Calculated properties

single Pd atom on freestanding monolayer 1H-WSe2 with one W and three adjacent Se atoms removed from the upper face
functional: HSE06+rVV10 on r2SCAN+rVV10 geometries
remark: the same calculation in r2SCAN+rVV10 missed its lab check
E_sheet + E_free atom − E_sheet+atom at the most stable site: 4.46 eV
relative energy of the permeation transition state (reference: isolated atom): -3.98 eV
energy at the global minimum site vs. adatom on the pristine sheet: -2.58 eV
energy change from an adatom on the pristine sheet to the transition state for crossing the sheet: -2.10 eV